Calculations on C on O's site with added H near the interface of amorphous SiO2 on amorphous InGaZnO4 (model 2) (3.4 Å into the amorphous InGaZnO4 from interface 2) with r2SCAN (remark: one site in one model; a metastable level in HSE06; the glass itself may hold the carrier; the same calculation in HSE06 missed its lab check) yield a 0/-1 trap level above the valence band edge of amorphous InGaZnO4 of 1.11 eV.

Calculations on an O vacancy with added S near the interface of amorphous Al2O3 on amorphous InGaZnO4 (0.7 Å into the amorphous InGaZnO4 from interface 2) with HSE06 (remark: one site in one model; a metastable level; the glass itself may hold the carrier; the passivant doesn't stay bonded at the defect; includes a wider rearrangement of the stack; an unsure charge correction; its depth differs with its charge; this method missed its lab check) yield a +5/+4 trap level above the valence band edge of amorphous InGaZnO4 of 1.75 eV.